DFT results

* unsupported GaN(100) film (NaCl structure, Fm-3m, 8 cation layers), 2×2 supercell, 2 HF adsorbed on each surface per 36 Å² cell: r2SCAN+rVV10 (remark: not checked against measurements; the film left that phase as it relaxed, and what it became depends on the search; sensitive to the arrangement of H; the k-mesh can miss a band edge) ionisation energy (mean of both faces) 7.46 eV, electron affinity (mean of both faces) 5.68 eV, computed band gap (counting any surface states) 1.8 eV
* pristine β-Ga₂O₃(010), surface Ga atom (bonded to 3 O, and to F of the adsorbate; 0.1 Å below the adsorbate-free surface's top heavy atom; one of 3 alike) beside reacted NF3 (split into NO (with O from the slab, with no bond to the surface) and 3 × F (on Ga)), areal coverage of 0.73 per square nanometer: PBEsol ΔSCF on r2SCAN+rVV10 geometries (remark: its lab check passed, but had no case like this; the surface is metastable, as it has a lower form; other products may be lower) core-level Ga 2p3/2 binding-energy shift (relative to the substrate's own line) 0.39 eV
* anatase cell of 8 TiO₂ units with 2 La and 1 W occupying Ti positions, relaxed to zero stress, lowest-energy configuration sampled, SG P1, axes as in ideal anatase, a ≤ b: PBEsol on r2SCAN+rVV10 geometries (remark: not checked against measurements; the anatase cell is probably only metastable; the anatase cell is partly reconstructed) mean Born effective charge of Ti along a 5.01 e, mean Born effective charge of Ti along b 4.96 e, mean Born effective charge of La along b 4.47 e
* β-Si₃N₄, vanadium replacing silicon, charge -2, spin 3/2, about Cs symmetry, nucleus: Si with 4 N at 1.66 to 1.75 Å, 3.18 Å from the atom with the most spin, mean of 2 alike: r2SCAN on HSE06 geometries net spin on the atom (in its Voronoi cell) 0.012 electrons
* layered hexagonal (held flat) GaN with Be on 4.17% of the cation sites and Zr on 4.17% of the cation sites, stress-free, one quasi-random Ga44Be2Zr2N48 cell: HSE06 on r2SCAN+rVV10 geometries (remark: this method missed its lab check) computed band gap (counting any defect levels) 2.7 eV
* ZnInGaO₄ [R3m], Nb_Zn, ordered structure, +3 charge state: HSE06 (partly with r2SCAN force constants) + T-matrix (remark: not checked against measurements; the defect's scattering is probably a little low; a charged defect's resonance can depend on the cell's size; the real, disordered material conducts heat much less well) lowest resonant phonon-scattering frequency (sharp or broad, from the scattering phase shifts) 1.9 THz
* amorphous InGaZnO_x (In/Ga/Zn molar ratio 2/1/1), In atom (bonded to 4 O and 1 H; to 6 O without the defect; 1.82 Å from the defect) at an O vacancy with one H 3.4 Å away (charge -1; as H on metal; the missing O was bonded to 3 In and 1 Zn; the metals nearest to the vacant site are Ga at 1.6 Å, In at 1.7 Å, In at 2.4 Å, Zn at 3.0 Å and In at 3.6 Å): HSE06 on r2SCAN geometries (remark: such values missed their lab check, which had only other elements; a learned potential made the glass; metals trap two of the electrons, and in HSE06 such forms are almost never as stable as charge +1) quadrupole coupling C_Q of ¹¹⁵In -149 MHz
* step Si₃H₈* + F* → SiH₃SiH₂SiH₂* + HF* on tetragonal MoSi₂(110) terminated by Mo/Si: harmonic transition-state theory on optB88-vdW//rev-vdW-DF2 (remark: the same calculation in rev-vdW-DF2 missed its lab check on barriers; a bond is so stretched that an adsorbate may be little more than its pieces) log10 of the backward rate constant in s⁻¹ (300 °C, per site at unit coverages) 10.0
* InAlP₂, P-4m2 phase, with 6.25% of P replaced by S (1.4 × 10^21 cm^-3), periodically doped ordered alloy, neutral impurities, r2SCAN cell parameters from before doping, excluding SOC: TASK on r2SCAN geometries (remark: not checked against measurements; the Fermi level is uncertain; the sampled k-points may miss some valleys) Fermi level above the conduction band edge 0.274 eV
* reaction of WCl₅F with HF to form WCl₄F₂ and HCl in the gas phase: transition-state theory with Eckart tunneling on ωB97M-V//ωB97X-D3(BJ) (remark: this method missed its lab check on rates) log10 of the reaction probability per collision (100 °C, high-pressure limit) -13.9, log10 of the reaction probability per collision (200 °C, high-pressure limit) -11.8, log10 of the reaction probability per collision (300 °C, high-pressure limit) -10.5, log10 of the reaction probability per collision (400 °C, high-pressure limit) -9.5
* outward migration of fluorine at Rh(110), from the preferred subsurface site in the top 2.15 Å to the preferred adsorption site, at 1.6 F atoms per nm²: r2SCAN+rVV10 + harmonic transition-state theory on rescaled rev-vdW-DF2 geometries and vibrations (remark: not checked against measurements; a host atom moved far off its site; the saddle leads to a state with a displaced host atom) log10 of the rate constant in s⁻¹ (200 °C) 8.0, log10 of the rate constant in s⁻¹ (300 °C) 8.8, log10 of the rate constant in s⁻¹ (400 °C) 9.4
* beta-ZrF₄ (100), ligand transfer F* + Al(C2H5)3 → C2H5* + AlF(C2H5)2, which hands C2H5 to a top Zr atom (originally bonded to 6 F), cell area 1.54 nm²: RPBE//r2SCAN+rVV10 (remark: not checked against measurements; the product has a lower form) reaction energy (from the separated reactants to the separated products) 1.00 eV, desorption energy of the gaseous product 0.62 eV
* amorphous In-Ga-Zn oxide (In:Ga:Zn = 1:4:1), O atom (neighbours Ga at 1.82 Å (which has 5 O), Zn at 1.92 Å (4 O), Zn at 2.03 Å (5 O)), defect-free, quenched sample 5, 1 eV broadening, energy scale calibrated to ZnO's measured peak: r2SCAN with half a core hole (remark: such values missed their lab check; a learned potential made the glass) onset of the O K-edge absorption (where the cross-section reaches 0.25 Mb) 532.19 eV, centroid of the O K-edge absorption (over 528 to 548 eV) 538.93 eV, peak energy of the O K-edge absorption (1st of 2 peaks) 536.1 eV, peak energy of the O K-edge absorption (2nd of 2 peaks) 539.3 eV
* a shorted capacitor of polar (Pca21) Hf0.5Zr0.5O2 (001) between N-ended TiN(111) electrodes, 10 cation planes thick, ordered alloy, rock-salt TiN strained to fit the film, abrupt single-domain model, polarization counted from cubic fluorite, planes counted from the interface that the polarization points away from: r2SCAN+rVV10 (remark: not checked against measurements; an electrode reconstructed) density of states at the Fermi level in cation plane 1 0.00024 per eV per cation, density of states at the Fermi level in cation plane 2 1.3e-05 per eV per cation, density of states at the Fermi level in cation plane 3 9.5e-07 per eV per cation, density of states at the Fermi level in cation plane 4 8e-08 per eV per cation, density of states at the Fermi level in cation plane 5 7e-08 per eV per cation, density of states at the Fermi level in cation plane 6 4.5e-07 per eV per cation
* SiO₂(101) (α-cristobalite, 4.9 single silanols/nm²), band of the Si-O stretch of O bonded to Mo and Si (mixed with the Mo-O stretch of O bonded to Mo and Si; one mode per cell) at the reacting site after the step O-MoCl3(OH)* + H2O → O-MoCl2(OH)2* + HCl (earlier: MoCl5 binds at O-H and loses Cl as HCl, then H2O replaces the grafted group's Cl with OH, releasing HCl), simulation cell of 1.6 nm²: rev-vdW-DF2 (remark: such values missed their lab check in r2SCAN+rVV10; the product may have lower forms) harmonic wavenumber 957 cm-1
* the aqueous cleavage of the Si-Si bond of Si(OSiH3)2(SiH3)-SiH3 (a cluster model of silicon under its native oxide) by F⁻, 3 further explicit waters, etchant at 1 mol/L, associative path: LC-ωPBE-D3(BJ)/SMD//B3LYP-D4 (remark: this method missed its lab check; no saddle was found, so a constrained structure stands in for it; in ωB97M-V/SMD it lies below a neighboring minimum, so is no barrier from that side) Gibbs energy of the first transition state relative to the separated reactants (Si-F forms, 25 °C) 32.1 kJ/mol
* amorphous indium-gallium oxide (1:1 In:Ga), O atom (bonded to 1 In and 2 Ga; 3.53 Å from the defect) at interstitial H (charge -1; as a hydroxyl; nearest metals Ga at 2.3 Å, Ga at 2.5 Å, In at 2.5 Å, In at 3.2 Å and In at 3.2 Å): r²SCAN (remark: not checked against measurements; a learned potential made the glass; metals trap two of the electrons, and in HSE06 such forms are almost never as stable as charge +1; includes a lasting rearrangement of the glass; without the cell's charged background, about 0.2 eV higher per unit of positive charge; with the core hole its sign may differ) initial-state O 1s binding-energy shift (relative to its element's mean in the defect-free film) 0.06 eV, initial-state O 1s binding-energy shift (relative to the same atom without the defect) 0.05 eV
* aluminum at the coincidence interface joining Ir(111) to a graphene bilayer, solute substituted into the most highly compressed Ir site, one per 0.83 nm², 13:16 surface cells matched, rotation angle 13.9°, graphene strains -0.5% and -0.5%: r2SCAN+rVV10 (remark: not checked against measurements; an idealized interface, with no sites tried inside the graphene) segregation energy from a substitutional site in bulk Ir (negative if bound) -0.42 eV
* O adsorbed on clean InP(110), coverage 0.7 nm⁻², reaction O(g) → O(surface), cell area 1.47 nm²: HSE06//r2SCAN+rVV10 (remark: r2SCAN+rVV10 missed its lab check on metals; this coverage is unstable against its neighbours, or a lower structure was missed) mean reaction energy (from zero up to this coverage) -4.25 eV
* N on C's site with added H near the interface of nitrided SiO2 on the polar faces of 4H-SiC, 6.4 Å inside 4H-SiC at interface 1 with nitrided SiO₂ (Si face, (0001)): HISS (remark: one site in one model; its depth differs with its charge; the same calculation in HSE06 missed its lab check) transition level above valence band of 4H-SiC (+2/0) 1.47 eV
* Ni₂Al₃ [P-3m1], vacancy-mediated migration of gold, substitutional on the Al site, paired with V_Al: optB86b-vdW on r2SCAN geometries (remark: not checked against measurements; the host rearranges differently round the pair and the lone vacancy; in the lowest pair an atom of Ni has filled the Al vacancy and left its own site empty) solute-vacancy binding energy (positive if they attract) 0.31 eV
* GeSe in the amorphous state, one He atom, site of lowest insertion energy in one supercell, nearest atom of the unperturbed glass 3.56 Å from its center, tightest contact He–Se 3.56 Å: PBE0-D3(BJ) on r2SCAN+rVV10 geometries (remark: not checked against measurements; a learned potential made the glass) solution energy (from the free gas, negative if bound) -0.04 eV
* Si₀.₅Ge₀.₅(100) with OH at each dimer's Si site and H at its Ge site, arranged on alternate sides of the dimer row, band of the O-H stretch of OH bonded to Si (3 modes per cell) at the reacting site before the step O-H* + HfCl4 → O-HfCl3* + HCl, simulation cell of 1.2 nm²: PBEsol (remark: not checked against measurements; one random arrangement of the alloy; rough, from few k-points) infrared intensity (per cell, summed over both in-plane directions) 220 km/mol
* zinc-blende GaAs, Nᵢ diffusion, path: the lowest for long-range travel, charge -1: r²SCAN (remark: this method missed its lab check) migration volume (positive if pressure raises the barrier) 3.1 Å³, slope of the migration barrier with tensile biaxial strain in the (001) plane (minimum over orientations) -33 meV/%, slope of the migration barrier with tensile biaxial strain in the (001) plane (maximum over orientations) 18 meV/%, slope of the migration barrier with tensile strain under uniaxial stress along [110] (minimum over orientations) -35 meV/%, slope of the migration barrier with tensile strain under uniaxial stress along [110] (maximum over orientations) 53 meV/%
* bare GaSb(110), etch step *Ga + *SbH2 + HCl(g) → *Ga-Cl + SbH3(g) (HCl turning SbH2 into SbH3; once the site has reacted with 2 HCl), 1.58 nm² cell: HSE06-D3(BJ)//r2SCAN+rVV10 (remark: not checked against measurements) adsorption energy before reaction (negative if bound) -0.48 eV, reaction energy (from the separated reactants to the separated products) 1.27 eV, reaction energy (from the separated reactants to the separated products, at the best site found) 0.16 eV, reaction energy (from the separated reactants to the adsorbed products, before desorption) 0.14 eV
* formation of Hf(CH₃O)₃(HCHO) and H₂O from Hf(CH₃O)₄ and OH via gas-phase abstraction: ωB97X-D3(BJ) reaction entropy at 298 K and 1 bar 42.6 J/(mol K), zero-point contribution to the reaction enthalpy -5.0 kJ/mol
* ordered Hf₀.₅Zr₀.₅O₂ [Pc], La_Hf-Hᵢ, polar orthorhombic phase, Hf and Zr in alternate (001) planes, charge +1, spin 1/2, about C1 symmetry, nucleus: La with 8 O at 2.30 to 2.94 Å and 1 H at 2.92 Å, part of the defect, 2.31 Å from the atom with the most spin: HSE06 (remark: a lower, rearranged state exists; the isotropic part lacks core polarization) principal ¹³⁹La hyperfine value (smallest in size) 78.3 MHz, principal ¹³⁹La hyperfine value (middle in size) 79.0 MHz, principal ¹³⁹La hyperfine value (largest in size) 224 MHz
* rhombohedral AlF3, Bi on Al's site: r2SCAN with HSE06 band edges lowest stable charge -2 e
* bare amorphous Al2O3, Si atom (bonded to 2 H and 2 Cl) of intact adsorbed SiH2Cl2, coverage 0.90 per nm²: PBEsol ΔSCF on r2SCAN+rVV10 geometries (remark: not checked against measurements; one small patch, and a learned potential made the glass; at best metastable, as a reacted form is lower) core-level Si 2p3/2 binding-energy shift (relative to Si bonded to 2 H and 2 Cl in gaseous SiH2Cl2) -0.15 eV
* GaS monolayer, free-standing, with one top-side S point vacancy and one Cs atom: RPBE on r2SCAN+rVV10 geometries (remark: not checked against measurements) barrier to pass through the sheet from where it lands (from above) 5.17 eV, barrier to pass through the sheet from where it lands (from below) 5.19 eV
* an extra Ge atom in amorphous Ta2O5, charge +4, Fermi level at mid-gap, mean over cells' lowest sites: PBEsol on r2SCAN geometries (remark: not checked against measurements; a learned potential made the glass) solution energy (against bulk Ge) -1.11 eV, solution energy (against a free Ge atom) -5.26 eV
* the reaction WCl6(g) + 3 chd(g) → W(s) + 3 C6H6(g) + 6 HCl(g), chd: 1,3-cyclohexadiene: optB88-vdW//rev-vdW-DF2 (remark: this method missed its lab check, putting depositions too far uphill) electronic reaction energy 1.01 eV, reaction free energy with each gas at 1 bar (200 °C) -2.77 eV, reaction free energy with each gas at 1 bar (300 °C) -3.43 eV, reaction free energy with each gas at 1 bar (400 °C) -4.10 eV